bunsenite (NiO), (001) slab, t$_{film}$ = 6.3 Å by RPBE (remark: not the ground state) → net spin moment 0.85 μ_B/atom
monoclinic Br3 I3 K2 Li3 Tl1 (Cm, no. 8) by PET-MAD-S 1.6 (machine-learned potential) → formation enthalpy -1.61 eV/atom